DFT results

## interstitial H in amorphous In-Zn-O with an In/Zn atomic ratio of 1/2, E<sub>F</sub> − E<sub>CBM</sub> = 0, Δμ = 0 with respect to ½H<sub>2</sub>
HSE06 results
remark: a learned potential made the glass; not checked against measurements
standard deviation of the defect formation energy across sites (q = +1): 0.22 eV

## bare Cu(111), ordered monolayer of the alkyne C6H10 (R-C≡CH → RCC* + ½ H2, R = butyl), 3.64 molecules per nm², 1 per cell
optB88-vdW on rev-vdW-DF2 geometries results
remark: not checked against measurements
average reaction energy per adsorbate (uncoated surface and gas as reference, negative = favourable): -1.05 eV

## polar orthorhombic ZrO<sub>2</sub>, platinum substituting for zirconium
HSE06 results
remark: the carriers may be the host's own; a charge may not be stable; a further charge may be stable
highest stable defect charge state: 2 e

## β-SiC, potassium substituting for carbon, defect charge of +3
PBEsol (partly with r²SCAN force constants) + T-matrix results
remark: not checked against measurements; the defect's scattering is probably a little low; a weak resonance can come from the cell's size; from a small supercell, whose images affect the defect strongly
resonance frequency for phonon scattering: 2.9 THz

## amorphous In-Zn oxide (In:Zn = 2:1), 11 O atoms (those within 4 Å of the defect) at interstitial H (charge -1; as H on metal; nearest metals Zn at 1.7 Å, In at 2.0 Å, Zn at 2.7 Å, In at 2.8 Å and In at 3.2 Å)
r2SCAN results
remark: not checked against measurements; a learned potential made the glass; usually not the lowest form at this charge; without the cell's charged background, about 0.2 eV higher per unit of positive charge
mean O 1s binding energy shift in the initial-state approximation, relative to the same atoms without the defect: 0.01 eV

## a-InGaZnO (In:Ga:Zn = 1:3:2), Zn atom (neighbours O at 1.94, 1.95 and 2.14 Å; H at 1.67 Å; nearest metal Ga at 3.02 Å; 1.67 Å from the defect) at an O vacancy holding one H (charge +1; as H on metal; the missing O was bonded to 1 In, 1 Ga and 2 Zn; nearest metals Ga at 1.8 Å, Zn at 1.9 Å, In at 2.4 Å, Zn at 2.6 Å and Ga at 3.6 Å)
LAK ΔSCF on r²SCAN geometries results
remark: not checked against measurements; a learned potential made the glass; without the cell's charged background, about 0.2 eV higher per unit of positive charge
ΔE<sub>B</sub>(Zn 2p) with respect to the pristine-film Zn average: 0.30 eV

## the gas-phase ion-pair formation e⁻ + nBuSH → CH3CH2CH2CH2S⁺ (rearranged) + H⁻ + e⁻, parent molecule: 1-butanethiol
r²SCAN-D4//ωB97X-D3(BJ) results
remark: not checked against measurements
thermodynamic threshold energy at 0 K: 9.03 eV

## nitrogen substituting for oxygen in amorphous InGaZnO<sub>4</sub> with a low density of 5.24 g/cm³, averaged over sites, E<sub>F</sub> = CBM, ½N<sub>2</sub> and ½O<sub>2</sub> references
HISS results
remark: a learned potential made the glass; not checked against measurements, and a related check on crystals missed
E^f (q = +1): 6.57 eV
E^f (q = -1): 3.64 eV

## W_Ti substitutional defect at the (131) twin boundary in C54-type TiSi<sub>2</sub>, most stable site, one solute atom per 0.73 nm², with a the shortest axis and c the longest
r2SCAN results
smallest W-Si spacing around the W solute: 2.55 Å
smallest W-Ti spacing around the W solute: 3.15 Å
Q<sub>Bader</sub>(W solute): 0.16 e
Voronoi cell volume of the W solute: 14.1 Å^3

## gas-phase reaction CoF2 → CoF + F
ωB97M(2)//PBE0-D3(BJ) results
bond dissociation enthalpy, ΔH_298: 517.0 kJ mol⁻¹

## dissociation of adsorbed MoOBr<sub>4</sub> into MoBr<sub>4</sub>* and O* on Si-terminated t-MoSi<sub>2</sub>(112) (tetragonal)
r²SCAN+rVV10//rev-vdW-DF2 results
remark: the same calculation in rev-vdW-DF2 missed its lab check; a lower path, on which other bonds change too, may exist; only an estimate, as no saddle converged
energy of the activated complex relative to the reactant in the gas phase: -3.68 eV

## reaction Rh(C2H4)2Cp(g) + 2 AlH(CH3)2(g) → RhAl(s) + AlCp(g) + 1/3 CH2CHCCH(g) + 2 C2H4(g) + H2(g) + 8/3 CH4(g)
optB88-vdW//rev-vdW-DF2 results
remark: this method missed its lab check, putting depositions too far uphill
ΔE<sub>elec</sub> of reaction: -2.25 eV
reaction free energy at 200 °C with each gas at 1 bar: -4.39 eV
reaction free energy at 300 °C with each gas at 1 bar: -4.82 eV
reaction free energy at 400 °C with each gas at 1 bar: -5.24 eV